Computed values

With HISS, we obtain for the (110) surface of CsKAgSb in Ama2 (5.1 Å film) an IP of 2.4 eV.
Calculations on a 2D form of CuBiSeTe in No. 166 (1 layer) with HSE06+D3 yield an IP of 5.4 eV.
With HSE06+D3, we obtain for a sheet of YFBr2 in Immm (4 layers) an IP of 8.3 eV.
With DFT (PBEsol), we obtain for the (11-20) surface of AlBNP in P3m1 (4.7 Å film) an IP of 5.4 eV.
Calculations on the (010) facet of Sr6SeTe5 in No. 12 (20.8 Å film) with HSE06 hybrid DFT yield an IP of 4.7 eV.
With HSE12s+SOC, we obtain for a 2D form of HfPt3Se8 in No. 12 (1 layer) (remark: doubtful: this k-mesh is coarse for a metal) an IP of 5.7 eV.
With HSE06 hybrid DFT, we obtain for the (11-20) facet of ordered GeSe0.5Te0.5 in No. 160 (4.1 Å film) an IP of 5.3 eV.
Calculations on a 2D form of HfSe2 in No. 166 (4 layers) with rVV10 yield an IP of 5.6 eV.
Calculations on the (110) surface of Ba2Hf3O8 in C2/m (17.1 Å film) with DFT (PBEsol) yield an IP of 5.0 eV.
With HSE06 hybrid DFT, we obtain for a V_As^× center in a sheet of AsSe2 (30-atom cell) (remark: doubtful: the k-mesh, or the interpolation on it, may be too coarse) an IP of 5.4 eV.
Calculations on the (100) surface of TaAsO5 in P4/n (16.6 Å film) with r2SCAN+D3(BJ) yield an IP of 8.1 eV.
Calculations on a S_I center in a sheet of ordered AuBr0.5I0.5 (1 in 9) with HISS (remark: doubtful) yield an IP of 5.8 eV.
With r2SCAN meta-GGA, we obtain for the (010) facet of ordered Cd0.8Zn0.2Se0.4Te0.6 in No. 44 (4.4 Å film) an IP of 5.6 eV.
Calculations on the (100) surface of Ra2GeO4 in I4/mmm (10.1 Å film) with HSE06 hybrid DFT yield an IP of 4.0 eV.
Calculations on the (110) facet of KNa2P in No. 225 (10.1 Å film) with vdW-DF-cx yield an IP of 2.7 eV.
With HSE06 hybrid DFT, we obtain for the (100) surface of NaLi2CrO4 in I-42m (5.0 Å film) an IP of 5.9 eV.